[r2SCAN+U] HfCr2Sr3O9 [C2]: Pugh's ductility index (B/G) = 1.61, longitudinal elastic wave velocity (v_l) = 7.15 km s⁻¹, speed of sound (transverse waves) = 4.17 km s⁻¹, Debye velocity = 4.62 km s⁻¹, Debye temperature = 601 K, theoretical minimum κ_L = 1.6 W m⁻¹ K⁻¹
[r²SCAN] Ni4HfP2 [P4_2/mnm] (remark: metallic, and in good metals electrons carry most of the heat): Pugh's ductility index (B/G) = 2.50, longitudinal elastic wave velocity (v_l) = 5.91 km s⁻¹, speed of sound (transverse waves) = 3.02 km s⁻¹, Debye velocity = 3.38 km s⁻¹, Debye temperature = 441 K, theoretical minimum κ_L = 1.3 W m⁻¹ K⁻¹
[r²SCAN] BZBP [Pmn2_1]: Pugh's ductility index (B/G) = 1.89, longitudinal elastic wave velocity (v_l) = 5.65 km s⁻¹, speed of sound (transverse waves) = 3.15 km s⁻¹, Debye velocity = 3.51 km s⁻¹, Debye temperature = 449 K, theoretical minimum κ_L = 1.2 W m⁻¹ K⁻¹
[r²SCAN] LaY7 [Fm-3m] (remark: metallic, and in good metals electrons carry most of the heat): Pugh's ductility index (B/G) = 1.62, longitudinal elastic wave velocity (v_l) = 3.73 km s⁻¹, speed of sound (transverse waves) = 2.17 km s⁻¹, Debye velocity = 2.41 km s⁻¹, Debye temperature = 221 K, theoretical minimum κ_L = 0.43 W m⁻¹ K⁻¹
[r2SCAN+rVV10] Bi4SnLa5 [I4/m] (remark: metallic, and in good metals electrons carry most of the heat): Pugh's ductility index (B/G) = 2.19, longitudinal elastic wave velocity (v_l) = 3.33 km s⁻¹, speed of sound (transverse waves) = 1.78 km s⁻¹, Debye velocity = 1.98 km s⁻¹, Debye temperature = 179 K, theoretical minimum κ_L = 0.35 W m⁻¹ K⁻¹
[r²SCAN] AlGa4Ni5 [P4/mmm] (remark: metallic, and in good metals electrons carry most of the heat): Pugh's ductility index (B/G) = 3.12, longitudinal elastic wave velocity (v_l) = 5.50 km s⁻¹, speed of sound (transverse waves) = 2.61 km s⁻¹, Debye velocity = 2.94 km s⁻¹, Debye temperature = 383 K, theoretical minimum κ_L = 1.1 W m⁻¹ K⁻¹
[r²SCAN] Y2ScN3 [Immm]: Pugh's ductility index (B/G) = 1.33, longitudinal elastic wave velocity (v_l) = 8.17 km s⁻¹, speed of sound (transverse waves) = 5.01 km s⁻¹, Debye velocity = 5.53 km s⁻¹, Debye temperature = 689 K, theoretical minimum κ_L = 1.8 W m⁻¹ K⁻¹
[r2SCAN+U+rVV10] V2TlCl8 [C2/m] (remark: metallic, and in good metals electrons carry most of the heat): Pugh's ductility index (B/G) = 2.79, longitudinal elastic wave velocity (v_l) = 2.55 km s⁻¹, speed of sound (transverse waves) = 1.25 km s⁻¹, Debye velocity = 1.41 km s⁻¹, Debye temperature = 136 K, theoretical minimum κ_L = 0.30 W m⁻¹ K⁻¹
[r²SCAN] SnAg2Ba2 [C2/c] (remark: metallic, and in good metals electrons carry most of the heat): Pugh's ductility index (B/G) = 2.23, longitudinal elastic wave velocity (v_l) = 3.02 km s⁻¹, speed of sound (transverse waves) = 1.60 km s⁻¹, Debye velocity = 1.79 km s⁻¹, Debye temperature = 170 K, theoretical minimum κ_L = 0.35 W m⁻¹ K⁻¹
[r2SCAN+U] V2ZrO6 [Cm]: Pugh's ductility index (B/G) = 2.19, longitudinal elastic wave velocity (v_l) = 7.50 km s⁻¹, speed of sound (transverse waves) = 4.00 km s⁻¹, Debye velocity = 4.46 km s⁻¹, Debye temperature = 592 K, theoretical minimum κ_L = 1.7 W m⁻¹ K⁻¹
[r²SCAN] Zr3HfSb2 [P-4m2] (remark: metallic, and in good metals electrons carry most of the heat): Pugh's ductility index (B/G) = 3.67, longitudinal elastic wave velocity (v_l) = 4.31 km s⁻¹, speed of sound (transverse waves) = 1.93 km s⁻¹, Debye velocity = 2.18 km s⁻¹, Debye temperature = 230 K, theoretical minimum κ_L = 0.57 W m⁻¹ K⁻¹
[r2SCAN+rVV10] MnBa2S4 [I4/mmm] (remark: metallic, and in good metals electrons carry most of the heat): Pugh's ductility index (B/G) = 2.22, longitudinal elastic wave velocity (v_l) = 4.47 km s⁻¹, speed of sound (transverse waves) = 2.37 km s⁻¹, Debye velocity = 2.65 km s⁻¹, Debye temperature = 272 K, theoretical minimum κ_L = 0.61 W m⁻¹ K⁻¹